gas-phase reaction of WCl₅ with CH₃C(O)OH to form W(CH₃C(O)O)Cl₄ by proton transfer and HCl elimination
functional: r2SCAN-D4//ωB97X-D3(BJ)
remark: the same calculation in ωB97M-V missed its lab check on transition metals' reaction enthalpies; strong spin-orbit coupling is left out
reaction enthalpy at 298 K: -42.9 kJ/mol

H₂O* dissociation into OH* + H* on the Ir(211) surface at an acac coverage of 1.6 nm⁻², 1.82 nm² cell, acac: acetylacetonate
functional: r2SCAN+rVV10//rev-vdW-DF2
remark: the same calculation in rev-vdW-DF2 missed its lab check on clean surfaces' barriers; the layer has a lower arrangement that the search missed; counts from the reactant's rearranged layer; the top may be too high, as its layer is in a higher form than the reactant's; the search may have missed a lower arrangement of the layer
reverse activation barrier from the separately adsorbed products: 1.41 eV

Zn on Hf's site near the interface of amorphous HfO2 on amorphous InGaZn4O7, 5.9 Å into the amorphous HfO2 from interface 1, at a site bonded to 6 O
functional: HISS
remark: one site in one model; includes a wider rearrangement of the stack; involves a charge at which the stack's own anions bond to each other; not converged with the cell's size; the same calculation in HSE06 missed its lab check
effective correlation energy U (charge -1): -0.82 eV

clean β-Si₃N₄(0001) surface, C atom (in CH3; bonded to 3 H, and to Si of the surface; one of 2 alike) of reacted AlMe2(OiPr) (split into Al (on N), 2 × CH3 (on Si) and C3H7O (on Si)), coverage = 0.67/nm2
functional: r2SCAN ΔSCF on r2SCAN+rVV10 geometries
remark: its lab check passed, but had no case like this; the surface is metastable, as it has a lower form; other products may be lower
core-level C 1s binding energy (from the vacuum level of the adsorbate-free surface, calibrated to one measured line): 289.50 eV